{"formula": "monoclinic Ga5N4Sb", "sg": "Cm, #8", "xc": "DFT-PBEsol", "average volume per atom [Å³/atom]": 13.8}
{"formula": "CsRbBr2F2", "sg": "I4mm", "xc": "PET-MAD-S 1.6 (machine-learned potential)", "ΔE_f [eV/atom]": -2.04}
{"formula": "chalcopyrite zinc germanium arsenide", "sg": "I-42d, #122", "xc": "DFT-HSE06", "Γ-point frequency of the computational cell's topmost phonon branch [cm^-1]": 278.7}
{"formula": "cubic SnNiCuSc", "sg": "F-43m, #216", "xc": "DFT-r2SCAN", "ρ_calc [g/cm3]": 7.662, "nearest-neighbor distance averaged over all atoms [Å]": 2.720, "cell length a [Å]": 6.281, "average distance from the Cu site to its 8 nearest neighbors [Å]": 2.720}
{"formula": "trigonal Ba2H3I", "sg": "P-3m1, #164", "xc": "DFT-PBEsol", "ε(0)": 10.8}
{"formula": "Ca6SeSTe4", "sg": "C2/m", "xc": "DFT-HSE06", "calculated E_g [eV]": 2.27}
{"formula": "orthorhombic MoTi2TaP4", "sg": "Pmm2, #25", "xc": "DFT-PBEsol", "v_L (polycrystal) [km/s]": 6.833, "S-wave velocity of the polycrystalline material [km/s]": 3.964, "Debye temperature from elastic wave velocities [K]": 532.3}
{"formula": "rhombohedral Ge8SSe3Te4", "sg": "R-3m, #166", "xc": "PET-MAD-S 1.6 (machine-learned potential)", "ΔE_f [eV/atom]": -0.06}